DFT results

At the the study of a defect (r2SCAN+rVV10, against HSE06's band edges) level, H at an interstitial site in As3 B14 P11 (P3m1, no. 156) shows an E_form (mid-gap Fermi level, growth conditions favoring the defect) of 2.89 eV.
According to r²SCAN, Ca2 Nb1 O6 Ru1(011) surface (P2₁/c, no. 14) has a r²SCAN adsorption energy E_ads of molecularly adsorbed CH₄ of -0.23 eV.